According to HISS, a (100)-oriented TaNb2Ru5 surface [Pbam, no. 55] (10.8-Å-thick slab) (remark: doubtful: it includes the strain energy of another functional's geometry) has an E_surf of 3.4 J/m².
At the r²SCAN+rVV10 level, a (110)-oriented NbCo3Al2 surface [P4/mmm, no. 123] (7.8-Å-thick slab) shows an E_surf of 2.9 J/m².
At the MACE-MPA-0 (machine-learned potential) level, a (11-20)-oriented CaYSeS surface [R3m, no. 160] (5.9-Å-thick slab) shows an E_surf of 0.8 J/m².
At the HISS level, a (001)-oriented ScZrGe surface [P4/nmm, no. 129] (15.0-Å-thick slab) (remark: doubtful: it includes the strain energy of another functional's geometry) shows an E_surf of 1.0 J/m².
At the HSEsol+SOC level, a (101)-oriented Mg8Bi surface [I4/mmm, no. 139] (12.1-Å-thick slab) (remark: doubtful: it includes the strain energy of another functional's geometry) shows an E_surf of 0.7 J/m².
At the PBEsol level, a (010)-oriented RuBiAs surface [P21/c, no. 14] (9.7-Å-thick slab) shows an E_surf of 1.1 J/m².
According to r²SCAN, the (010) surface of ScInZnSe3 [P21/m] (7.7 Å film) has an E_surf of 0.4 J/m².
At the LDA level, a (110)-oriented Ru4Ni surface [Immm, no. 71] (8.6-Å-thick slab) (remark: doubtful: it includes the strain energy of another functional's geometry) shows an E_surf of 2.9 J/m².
According to HSE06, a (100)-oriented Ta5Mo surface [C2/m, no. 12] (4.9-Å-thick slab) (remark: doubtful: it includes the strain energy of another functional's geometry) has an E_surf of 2.7 J/m².
At the vdW-DF level, the (110) surface of Ag4Cu [C2/c] (8.7 Å film) (remark: doubtful: it includes the strain energy of another functional's geometry) shows an E_surf of 0.9 J/m².
At the MACE-MPA-0 (machine-learned potential) level, a (110)-oriented NbPt2 surface [Immm, no. 71] (11.4-Å-thick slab) shows an E_surf of 1.9 J/m².
At the HSE06 level, a (10-10)-oriented LiOsF6 surface [R-3, no. 148] (4.6-Å-thick slab) shows an E_surf of 0.2 J/m².
According to r²SCAN, the (010) surface of Sc5Se4S [Immm] (8.0 Å film) has an E_surf of 0.5 J/m².
According to r²SCAN+D3(BJ)+SOC, a (001)-oriented W4AlSe8 surface [F-43m, no. 216] (10.1-Å-thick slab) (remark: doubtful: it includes the strain energy of another functional's geometry) has an E_surf of 0.6 J/m².
At the LDA level, a (110)-oriented Cu3BiSe4 surface [Pmn21, no. 31] (10.4-Å-thick slab) (remark: doubtful: it includes the strain energy of another functional's geometry) shows an E_surf of 0.4 J/m².
At the PBEsol level, a (110)-oriented antifluorite dilithium oxide surface (8.1-Å-thick slab) shows an E_surf of 1.0 J/m².
According to r²SCAN, a (110)-oriented SrCaAg surface [C2/m, no. 12] (12.1-Å-thick slab) has an E_surf of 0.6 J/m².
At the HSE06 level, a (100)-oriented Mn2Hg5 surface [P4/mbm, no. 127] (4.9-Å-thick slab) (remark: doubtful: it includes the strain energy of another functional's geometry) shows an E_surf of 0.5 J/m².
According to HSE06, a (010)-oriented ScHfAu4 surface [C2/m, no. 12] (3.5-Å-thick slab) (remark: doubtful: it includes the strain energy of another functional's geometry) has an E_surf of 1.7 J/m².
At the PBEsol level, the (100) surface of YRu2Ge2 [I4/mmm] (6.3 Å film) shows an E_surf of 2.1 J/m².
At the PBEsol level, the (11-20) surface of Ti4C2AsP [P-6m2] (7.8 Å film) shows an E_surf of 2.4 J/m².
At the vdW-DF-cx level, the (010) surface of Ag4SiSe4 [Cm] (17.6 Å film) (remark: doubtful: it includes the strain energy of another functional's geometry) shows an E_surf of 0.4 J/m².
According to PBEsol, a (100)-oriented RuIrO4 surface [I41md, no. 109] (9.5-Å-thick slab) has an E_surf of 1.6 J/m².
At the PBEsol level, a (110)-oriented Hf2NbGa surface [P4/mmm, no. 123] (4.9-Å-thick slab) shows an E_surf of 1.9 J/m².
At the HSE06 level, a (100)-oriented SrCuSeF surface [P4/nmm, no. 129] (6.0-Å-thick slab) shows an E_surf of 0.6 J/m².
According to OFR2, a (0001)-oriented Co2Sn3 surface [P63/mmc, no. 194] (12.6-Å-thick slab) (remark: doubtful: it includes the strain energy of another functional's geometry) has an E_surf of 0.8 J/m².
According to HISS+SOC, a (11-20)-oriented CaTaN2 surface [R-3m, no. 166] (9.4-Å-thick slab) (remark: doubtful: it includes the strain energy of another functional's geometry) has an E_surf of 1.9 J/m².
At the PBEsol level, a (110)-oriented HfTiMnRh surface [P4mm, no. 99] (6.5-Å-thick slab) shows an E_surf of 2.5 J/m².
At the LDA+SOC level, a (010)-oriented AuAl surface [Pnma, no. 62] (5.3-Å-thick slab) shows an E_surf of 1.4 J/m².
At the r²SCAN+SOC level, the (100) surface of LaRh2P2 [I4/mmm] (4.1 Å film) (remark: doubtful: it includes the strain energy of another functional's geometry) shows an E_surf of 1.5 J/m².
According to HSE06, a (100)-oriented ordered In0.75Al0.25Sb surface [C2/m, no. 12] (21.0-Å-thick slab) (remark: doubtful: it includes the strain energy of another functional's geometry) has an E_surf of 0.4 J/m².
According to PET-OMat-S (machine-learned potential), a (110)-oriented ordered PbSnS1.5Se0.5 surface [P4mm, no. 99] (14.7-Å-thick slab) has an E_surf of 0.1 J/m².